Computed values

[LAK on r2SCAN geometries] amorphous mixed oxide of indium, gallium and zinc in the atomic proportions 1:1:2, Zn atom (bonded to 4 O; 3.77 Å from the defect) at an O vacancy with one H 3.7 Å away (charge -1; as H on metal; the missing O was bonded to 2 Ga and 1 Zn; the metals nearest to the vacant site are Zn at 1.4 Å, In at 1.9 Å, Zn at 2.3 Å, Ga at 3.0 Å and Zn at 3.3 Å) (remark: such values missed their lab check; a learned potential made the glass; metals trap two of the electrons, and in HSE06 such forms are almost never as stable as charge +1): ⁶⁷Zn quadrupolar coupling constant C_Q = 25.3 MHz
[r²SCAN] amorphous Ga-Zn oxide (Ga:Zn = 1:2), Zn atom (bonded to 5 O; 3.58 Å from the defect) at an O vacancy holding one H (charge +1; as H on metal; the missing O was bonded to 1 Ga and 3 Zn; nearest metals Ga at 1.8 Å, Zn at 2.3 Å, Zn at 2.4 Å, Zn at 2.5 Å and Zn at 3.6 Å) (remark: such values missed their lab check; a learned potential made the glass): ⁶⁷Zn quadrupolar coupling constant C_Q = 13.6 MHz, EFG asymmetry parameter η = 0.63
[HSE06 on r2SCAN geometries] a-InGaZnO4 cooled at a rate of 3 × 10¹² K/s, Zn atom (bonded to 3 O and 1 H; to 4 O without the defect; 1.79 Å from the defect) at an O vacancy holding one H (charge +1; as H on metal; the missing O was bonded to 1 In, 1 Ga and 1 Zn; nearest metals Ga at 1.9 Å, Zn at 1.9 Å, In at 2.2 Å, Ga at 3.5 Å and Ga at 3.5 Å) (remark: such values missed their lab check; a learned potential made the glass): ⁶⁷Zn quadrupolar coupling constant C_Q = 18.9 MHz
[r²SCAN] indium zinc oxide (amorphous, 1 In per 2 Zn), Zn atom (bonded to 4 O; 3.00 Å from the defect) at interstitial H (charge -1; as H on metal; nearest metals Zn at 1.6 Å, Zn at 1.9 Å, In at 2.2 Å, Zn at 3.0 Å and In at 3.4 Å) (remark: such values missed their lab check; a learned potential made the glass; usually not the lowest form at this charge): ⁶⁷Zn quadrupolar coupling constant C_Q = 43.9 MHz, EFG asymmetry parameter η = 0.45
[LAK on r2SCAN geometries] gallium zinc oxide (amorphous, 1 Ga per 1 Zn), Zn atom (neighbours O at 1.95, 1.98, 2.06, 2.10 and 2.44 Å; nearest metal Zn at 2.98 Å; 3.72 Å from the defect) at interstitial H (charge +1; as a hydroxyl; nearest metals Ga at 2.4 Å, Ga at 2.5 Å, Ga at 2.6 Å, Zn at 2.9 Å and Zn at 3.1 Å) (remark: such values missed their lab check; a learned potential made the glass; includes a lasting rearrangement of the glass): ⁶⁷Zn quadrupolar coupling constant C_Q = 18.8 MHz, EFG asymmetry parameter η = 0.59
[LAK on r2SCAN geometries] amorphous mixed oxide of indium, gallium and zinc in the atomic proportions 2:1:2, Zn atom (bonded to 4 O; 3.55 Å from the defect) at an O vacancy (charge 0; the missing O was bonded to 3 In and 1 Zn; nearest metals In at 1.7 Å, Zn at 1.8 Å, In at 2.1 Å, In at 2.6 Å and Zn at 3.5 Å) (remark: such values missed their lab check; a learned potential made the glass): ⁶⁷Zn quadrupolar coupling constant C_Q = 16.4 MHz
[HSE06 on r2SCAN geometries] amorphous In-Zn oxide (In:Zn = 1:5), Zn atom (bonded to 5 O at 2.02 to 2.27 Å), defect-free, quenched sample 5 (remark: such values missed their lab check; a learned potential made the glass): ⁶⁷Zn quadrupolar coupling constant C_Q = -15.1 MHz
[r²SCAN] gallium zinc oxide (amorphous, 1 Ga per 5 Zn), Zn atom (bonded to 4 O; 3.45 Å from the defect) at an O vacancy holding one H (charge -1; as H on metal; the missing O was bonded to 1 Ga and 3 Zn; nearest metals Ga at 1.6 Å, Zn at 1.7 Å, Zn at 2.1 Å, Zn at 2.2 Å and Zn at 3.0 Å) (remark: such values missed their lab check; a learned potential made the glass; it may ionize in a larger cell; metals trap two of the electrons, and in HSE06 such forms are almost never as stable as charge +1): ⁶⁷Zn quadrupolar coupling constant C_Q = 20.6 MHz, EFG asymmetry parameter η = 0.53
[r²SCAN] amorphous In-Ga-Zn oxide (In:Ga:Zn = 3:1:2), Zn atom (bonded to 5 O; 2.77 Å from the defect) at interstitial H (charge -1; as H on metal; nearest metals In at 1.9 Å, In at 2.0 Å, Zn at 2.3 Å, Zn at 2.8 Å and In at 3.2 Å) (remark: such values missed their lab check; a learned potential made the glass; usually not the lowest form at this charge): ⁶⁷Zn quadrupolar coupling constant C_Q = 27.3 MHz, EFG asymmetry parameter η = 0.82
[LAK on r2SCAN geometries] amorphous In-Ga-Zn oxide (In:Ga:Zn = 1:1:4), Zn atom (bonded to 4 O; 2.98 Å from the defect) at interstitial H (charge -1; as a hydroxyl; nearest metals Ga at 2.5 Å, Zn at 2.6 Å, Zn at 2.6 Å, Zn at 2.9 Å and Ga at 2.9 Å) (remark: such values missed their lab check; a learned potential made the glass; it may ionize in a larger cell; metals trap two of the electrons, and in HSE06 such forms are almost never as stable as charge +1): ⁶⁷Zn quadrupolar coupling constant C_Q = 15.4 MHz
[HSE06 on r2SCAN geometries] indium zinc oxide (amorphous, 1 In per 3 Zn), Zn atom (with a share of the trapped electrons; neighbours O at 1.98, 2.01 and 2.08 Å; nearest metal In at 2.68 Å; 1.86 Å from the defect) at an O vacancy holding one H (charge -1; as H on metal; the missing O was bonded to 1 In and 3 Zn; nearest metals Zn at 1.9 Å, Zn at 2.0 Å, Zn at 2.1 Å, In at 2.2 Å and Zn at 3.1 Å) (remark: such values missed their lab check; a learned potential made the glass; it may ionize in a larger cell; metals trap two of the electrons, and in HSE06 such forms are almost never as stable as charge +1; the sign means little, as η is near 1): ⁶⁷Zn quadrupolar coupling constant C_Q = -18.3 MHz, EFG asymmetry parameter η = 0.90
[LAK on r2SCAN geometries] amorphous In-Ga-Zn oxide (In:Ga:Zn = 2:1:3), Zn atom (bonded to 4 O; 3.52 Å from the defect) at interstitial H (charge -1; as H on metal; nearest metals Zn at 1.6 Å, In at 1.9 Å, In at 3.1 Å, In at 3.3 Å and Zn at 3.5 Å) (remark: such values missed their lab check; a learned potential made the glass; usually not the lowest form at this charge): ⁶⁷Zn quadrupolar coupling constant C_Q = 21.5 MHz
[r²SCAN] gallium zinc oxide (amorphous, 2 Ga per 1 Zn), Zn atom (bonded to 4 O; 3.42 Å from the defect) at interstitial H (charge -1; as a hydroxyl; nearest metals Ga at 2.4 Å, Ga at 2.5 Å, Ga at 2.6 Å, Ga at 2.8 Å and Zn at 3.0 Å) (remark: such values missed their lab check; a learned potential made the glass; metals trap two of the electrons; includes a lasting rearrangement of the glass): ⁶⁷Zn quadrupolar coupling constant C_Q = 24.3 MHz, EFG asymmetry parameter η = 0.31
[r²SCAN] amorphous mixed oxide of indium, gallium and zinc in the atomic proportions 4:2:3, Zn atom (neighbours O at 1.93, 2.03, 2.31 and 2.31 Å; H at 1.61 Å; nearest metal In at 3.16 Å; 1.61 Å from the defect) at an O vacancy with one H 3.5 Å away (charge -1; as H on metal; the missing O was bonded to 3 In and 1 Zn; the metals nearest to the vacant site are In at 1.9 Å, In at 2.2 Å, In at 2.2 Å, In at 2.4 Å and Zn at 2.9 Å) (remark: such values missed their lab check; a learned potential made the glass; it may ionize in a larger cell; metals trap two of the electrons, and in HSE06 such forms are almost never as stable as charge +1): ⁶⁷Zn quadrupolar coupling constant C_Q = 25.6 MHz, EFG asymmetry parameter η = 0.23
[LAK on r2SCAN geometries] amorphous In-Ga-Zn oxide (In:Ga:Zn = 3:2:1), Zn atom (bonded to 4 O; 2.35 Å from the defect) at an O vacancy holding one H (charge -1; as H on metal; the missing O was bonded to 2 In, 1 Ga and 1 Zn; nearest metals Ga at 2.1 Å, In at 2.1 Å, Zn at 2.5 Å, In at 2.5 Å and In at 3.6 Å) (remark: such values missed their lab check; a learned potential made the glass; metals trap two of the electrons, and in HSE06 such forms are almost never as stable as charge +1; includes a lasting rearrangement of the glass; the sign means little, as η is near 1): ⁶⁷Zn quadrupolar coupling constant C_Q = 17.4 MHz
[r²SCAN] amorphous mixed oxide of indium, gallium and zinc in the atomic proportions 1:3:6, Zn atom (bonded to 4 O; 3.35 Å from the defect) at an O vacancy with one H 2.5 Å away (charge -1; as H on metal; the missing O was bonded to 1 Ga and 2 Zn; the metals nearest to the vacant site are Zn at 1.3 Å, Ga at 1.7 Å, Ga at 2.8 Å, Zn at 2.9 Å and Zn at 3.4 Å) (remark: such values missed their lab check; a learned potential made the glass; metals trap two of the electrons, and in HSE06 such forms are almost never as stable as charge +1): ⁶⁷Zn quadrupolar coupling constant C_Q = 21.4 MHz, EFG asymmetry parameter η = 0.48
[LAK on r2SCAN geometries] amorphous mixed oxide of indium, gallium and zinc in the atomic proportions 5:1:6, Zn atom (bonded to 3 O; to 4 O without the defect; 1.52 Å from the defect) at an O vacancy (charge 0; the missing O was bonded to 4 Zn; nearest metals Zn at 1.5 Å, Zn at 1.6 Å, Zn at 1.7 Å, Zn at 2.9 Å and Zn at 3.2 Å) (remark: such values missed their lab check; a learned potential made the glass; the sign means little, as η is near 1): ⁶⁷Zn quadrupolar coupling constant C_Q = -9.5 MHz
[LAK on r2SCAN geometries] amorphous In-Ga-Zn oxide (In:Ga:Zn = 5:1:3), Zn atom (neighbours O at 1.99, 2.07, 2.21 and 2.22 Å; H at 1.67 Å; nearest metal Zn at 3.06 Å; 1.67 Å from the defect) at an O vacancy holding one H (charge -1; as H on metal; the missing O was bonded to 2 In, 1 Ga and 1 Zn; nearest metals Ga at 1.8 Å, In at 2.1 Å, In at 2.2 Å, Zn at 2.2 Å and In at 3.5 Å) (remark: such values missed their lab check; a learned potential made the glass; it may ionize in a larger cell; metals trap two of the electrons, and in HSE06 such forms are almost never as stable as charge +1; the sign means little, as η is near 1): ⁶⁷Zn quadrupolar coupling constant C_Q = 9.4 MHz, EFG asymmetry parameter η = 0.93
[r²SCAN] amorphous mixed oxide of indium, gallium and zinc in the atomic proportions 1:3:2, Zn atom (bonded to 5 O at 1.94 to 2.20 Å), defect-free quenched configuration #8 (remark: such values missed their lab check; a learned potential made the glass): ⁶⁷Zn quadrupolar coupling constant C_Q = 13.7 MHz, EFG asymmetry parameter η = 0.72
[r²SCAN] indium zinc oxide (amorphous, 2 In per 1 Zn), Zn atom (bonded to 4 O; 3.71 Å from the defect) at an O vacancy (charge 0; the missing O was bonded to 1 In and 2 Zn; nearest metals Zn at 1.7 Å, In at 1.8 Å, Zn at 2.4 Å, In at 3.5 Å and In at 3.5 Å) (remark: such values missed their lab check; a learned potential made the glass; includes a lasting rearrangement of the glass): ⁶⁷Zn quadrupolar coupling constant C_Q = 14.9 MHz, EFG asymmetry parameter η = 0.87
[LAK on r2SCAN geometries] amorphous In-Ga-Zn oxide (In:Ga:Zn = 1:4:1), Zn atom (bonded to 5 O; to 4 O without the defect; 3.07 Å from the defect) at interstitial H (charge -1; as a hydroxyl; nearest metals Ga at 2.4 Å, Ga at 2.6 Å, Zn at 2.7 Å, Ga at 2.8 Å and In at 3.0 Å) (remark: such values missed their lab check; a learned potential made the glass; it may ionize in a larger cell; metals trap two of the electrons, and in HSE06 such forms are almost never as stable as charge +1): ⁶⁷Zn quadrupolar coupling constant C_Q = 40.1 MHz
[LAK on r2SCAN geometries] indium zinc oxide (amorphous, 1 In per 1 Zn), Zn atom (bonded to 4 O; 3.81 Å from the defect) at an O vacancy holding one H (charge +1; as H on metal; the missing O was bonded to 1 In and 3 Zn; nearest metals In at 1.8 Å, Zn at 2.1 Å, Zn at 2.3 Å, Zn at 3.1 Å and Zn at 3.3 Å) (remark: such values missed their lab check; a learned potential made the glass; includes a lasting rearrangement of the glass): ⁶⁷Zn quadrupolar coupling constant C_Q = -13.7 MHz